Computed values

hexagonal NTa (space group P-6m2), bound I–vacancy pair, with the vacancy on the N site,
functional: r2SCAN meta-GGA
remark: not checked against measurements; the small cell strains the interstitial, raising its energy; the small cell strains the trapped impurity, raising its energy
log10 of the vacancies per host atom needed to trap half of the I (100 °C): -113.0
log10 of the vacancies per host atom needed to trap half of the I (400 °C): -62.4
log10 of the vacancies per host atom needed to trap half of the I (800 °C): -39.0

RhSi (space group Pnma), I trapped at a vacancy of Rh
functional: r2SCAN meta-GGA
remark: not checked against measurements; the lowest interstitial has a host atom off its site, which may take a high barrier to reach; the small cell strains the interstitial, raising its energy
log10 of the vacancies per host atom needed to trap half of the I (100 °C): -37.0
log10 of the vacancies per host atom needed to trap half of the I (400 °C): -20.6
log10 of the vacancies per host atom needed to trap half of the I (800 °C): -12.9

cubic Ni (space group Fm-3m), I–vacancy complex, spin-polarized, FM order
functional: PBEsol on rescaled RPBE geometries
remark: not checked against measurements; the lowest interstitial has a host atom off its site, which may take a high barrier to reach; in the undisturbed crystal it would dissolve less, bind to vacancies more strongly and perhaps move faster; the small cell strains the interstitial, raising its energy
log10 of the vacancies per host atom needed to trap half of the I (100 °C): -83.2
log10 of the vacancies per host atom needed to trap half of the I (400 °C): -45.5
log10 of the vacancies per host atom needed to trap half of the I (800 °C): -28.0